Calculated properties

LiMg2Ir (Fm-3m) by r2SCAN → atomic volume 15.7 A^3/atom